DFT results

PBE+D3 run on rhombohedral As3ISe4 in No. 160 finished: net spin moment = 0.00 Bohr magnetons per atom
r2SCAN+rVV10 run on monoclinic C3La2 in No. 12 finished: net spin moment = 0.00 Bohr magnetons per atom
LDA run on hexagonal CNb2Sb in No. 194 finished: net spin moment = 0.00 Bohr magnetons per atom
r2SCAN run on hexagonal GaNaOSe in No. 189 finished: net spin moment = 0.00 Bohr magnetons per atom